Calculated properties

| Compound | Functional | Remark | Result |
|---|---|---|---|
| crystalline HfVN2/amorphous zirconia gate stack, with 2 O/nm² at the interface | r2SCAN with HSE06 band edges | a learned potential made the glass; doubtful | φBp 4.108 eV |
| V on diamond(001) | r2SCAN | - | interface energy E_int 2.82 J/m2 |
| sodium(110) coating on gallium oxide (010) (β-gallia structure) | r2SCAN+rVV10 with HSE06 band edges | - | φBn -0.01 eV |
| Ca5Ge3 on SiGe(001) | r2SCAN with HSE06 band edges | - | φBn 0.52 eV; φBp 0.52 eV |
| F-43m CdTe(110) on P-43m Cu3TaS4(110) | r2SCAN+rVV10 | - | ideal work of separation (W_sep) 0.59 J/m2; minimum interfacial distance 2.45 angstrom; dipole potential step across the interface 0.24 eV |
| amorphous Zn0.6Ho0.4O1.2/molybdenum diselenide monolayer | r2SCAN | a learned potential made the glass; this method failed its lab check | dielectric film density 7.035 g/cm3; optical dielectric constant of the insulator 3.891 |
| Fm-3m palladium(111)/C2/c yttrium orthosilicate (11-1) interface | r2SCAN+rVV10 with HSE06 band edges | this method failed a lab check: a barrier's change between two metals on one substrate | φBn 3.60 eV; φBp 2.96 eV |
| amorphous Hf0.5Mg0.5O0.91N0.39/gallium nitride | dielectric-dependent PBE0 | a learned potential made the glass | computed forbidden gap width of the dielectric 4.357 eV |
| P63/mmc trititanium aluminide (10-10) with a P4/mmm platinum manganese (101) overlayer | r2SCAN+rVV10 | - | ideal work of separation (W_sep) 4.33 J/m2; minimum interfacial distance 2.61 angstrom; contact potential 1.44 eV |
| amorphous AlGaO3/InGaAs2 | r2SCAN with hybrid band edges | a learned potential made the glass; this method failed its lab check | conduction-band edge of AlGaO3 above that of InGaAs2 1.327 eV; valence-band edge of InGaAs2 above that of AlGaO3 3.98 eV |
| P-4m2 AlInAs2(001) [zincblende (100)] on I-42d magnesium germanium arsenide (001) | r2SCAN+rVV10 with HSE06 band edges | not checked against measurements | valence-band edge of AlInAs2 above that of MgGeAs2 -0.03 eV; conduction-band edge of AlInAs2 above that of MgGeAs2 -0.15 eV |
| Pbca hafnium oxide (010) with a P-1 HZO(001) [baddeleyite (001)] overlayer | r2SCAN+rVV10 | - | ideal work of separation (W_sep) 3.40 J/m2; minimum interfacial distance 2.03 angstrom; dipole potential step across the interface 0.19 eV |